Calculated properties

Within r²SCAN+rVV10, the reaction SiH4(g) + H* → SiH3* + H2(g) (exchange with a surface group; the molecule's Si atom gives one of its own H atoms to the leaving group, and takes the surface's) at a surface Ge atom on Ge(110) surface with H termination (1.36 nm² cell) is found to have a Si-Ge distance at the transition state (a bond that the reaction forms) of 3.81 Å, a Si-H distance at the transition state (a bond that the reaction forms) of 2.82 Å, a H-H distance at the transition state (a bond that the reaction forms) of 1.14 Å, a Si-H distance at the transition state (a bond that the reaction breaks, shorter of two) of 1.53 Å, a Si-H distance at the transition state (a bond that the reaction breaks, longer of two) of 1.65 Å and a Ge-H distance at the transition state (a bond that the reaction breaks) of 1.55 Å.

Within r²SCAN+rVV10, the reaction SiCl2(g) + H* → SiHCl2* (insertion in a surface bond) at a surface Ge atom next to Si on H-terminated Si(001)-(2×1) (2.36 nm² cell) is found to have a Si-Ge distance at the transition state (a bond that the reaction forms) of 2.45 Å, a Si-H distance at the transition state (a bond that the reaction forms) of 1.64 Å, a Ge-H distance at the transition state (a bond that the reaction breaks) of 1.98 Å and a lower bound on the transition state's imaginary frequency of 425 cm-1.